## cubic TiH2 (1 1 1), 10.2 Å film
DFT-PBEsol results
remark: doubtful: it includes the strain energy of another functional's geometry
surface energy γ: 1.6 J/m2

## RuIrNiSi6 (1 0 0) (Imm2, #44), 5.8 Å film
DFT-PBE results
remark: doubtful: it includes the strain energy of another functional's geometry
surface energy γ: 1.3 J/m2

## alpha-Ga2O3 (R-3c), (0001) surface, 4.5 Å film
revPBE results
remark: doubtful: it includes the strain energy of another functional's geometry
surface energy γ: 1.0 J/m2

## ScBN2 (0 0 1) (C2/m, #12), 14.6 Å film
PET-OMat-S (machine-learned potential) results
surface energy γ: 0.5 J/m2